{"compound": "Heusler Cu2ZrAl", "system": "r²SCAN geometry", "method": "r2SCAN with spin–orbit coupling + Boltzmann transport with a constant mean free path", "remark": "not checked against measurements", "Δρ⊥/ρ0 (orbital, averaged over three axes, Bλ = 100 T·nm) [%]": 0.19, "Δρ⊥/ρ0 (orbital, averaged over three axes, Bλ = 1000 T·nm) [%]": 11, "longitudinal orbital MR (three-axis average, field × mean free path = 100 T nm) [%]": 0.27, "longitudinal orbital MR (three-axis average, field × mean free path = 1000 T nm) [%]": 14}
{"compound": "HfMoGe", "space_group": "Pnma", "system": "r2SCAN structure, axes b < a < c", "method": "r2SCAN with spin–orbit coupling + Boltzmann transport with a constant mean free path", "remark": "not checked against measurements", "Δρ⊥/ρ0 (orbital, averaged over three axes, Bλ = 100 T·nm) [%]": 3.1, "Δρ⊥/ρ0 (orbital, averaged over three axes, Bλ = 1000 T·nm) [%]": 75, "longitudinal orbital MR (three-axis average, field × mean free path = 100 T nm) [%]": 0.83, "longitudinal orbital MR (three-axis average, field × mean free path = 1000 T nm) [%]": 16}
{"compound": "YNiAl", "space_group": "P-62m, hexagonal", "system": "r²SCAN geometry", "method": "LAK + Boltzmann transport with a constant mean free path", "remark": "not checked against measurements", "Δρ⊥/ρ0 (orbital, averaged over three axes, Bλ = 100 T·nm) [%]": 2.4, "Δρ⊥/ρ0 (orbital, averaged over three axes, Bλ = 1000 T·nm) [%]": 58, "longitudinal orbital MR (three-axis average, field × mean free path = 100 T nm) [%]": 1.3, "longitudinal orbital MR (three-axis average, field × mean free path = 1000 T nm) [%]": 27}
{"compound": "CeCo4B4-type LuRh4B4", "system": "r²SCAN geometry", "method": "r2SCAN + Boltzmann transport with a constant mean free path", "remark": "not checked against measurements", "Δρ⊥/ρ0 (orbital, averaged over three axes, Bλ = 100 T·nm) [%]": 1.8, "Δρ⊥/ρ0 (orbital, averaged over three axes, Bλ = 1000 T·nm) [%]": 37, "longitudinal orbital MR (three-axis average, field × mean free path = 100 T nm) [%]": 0.92, "longitudinal orbital MR (three-axis average, field × mean free path = 1000 T nm) [%]": 18}